DFT results

amorphous InGaZnO4, O atom (bonded to 1 In, 1 Ga and 1 Zn; 3.74 Å from the defect) at an O vacancy holding one H (charge -1; as H on metal; the missing O was bonded to 2 In and 1 Ga; nearest metals Ga at 2.1 Å, Ga at 2.3 Å, In at 2.6 Å, In at 2.8 Å and In at 3.5 Å) by r2SCAN (remark: not checked against measurements; a learned potential made the glass; it may ionize in a larger cell; metals trap two of the electrons, and in HSE06 such forms are almost never as stable as charge +1; without the cell's charged background, about 0.2 eV higher per unit of positive charge; with the core hole its sign may differ) -> initial-state O 1s core-level binding energy shift relative to the O average in the defect-free film -0.39 eV, initial-state chemical shift of the O 1s XPS binding energy from the same atom's defect-free value 0.10 eV